PBEsol ΔSCF on r2SCAN+rVV10 geometries run on dried amorphous SiO2, with strained, exposed Si and 1.4 free OH per nm², C atom (bonded to 3 H and C; one of 4 alike) of intact adsorbed Hf(NEtMe)4, coverage 0.69 per nm² (remark: not checked against measurements; one small patch, and a learned potential made the glass; the surface is metastable, as it has a lower form; at best metastable, as a reacted form is lower) finished: C 1s binding energy shift relative to C bonded to 3 H and one C in gas-phase Hf(NEtMe)4 = 0.09 eV